Simulation summary

1. tetragonal Ca-Cu-Bi compound CaCuBi2 (space group P4/nmm), Sn_Bi defect (8-fold site), 1 in 16: DFT (r2SCAN) energy of substitution 0.25 eV
2. CaAg2SnS4 (space group I-42m), (100) surface, 15.3 Å film: vdW-DF2 ionization energy 6.03 eV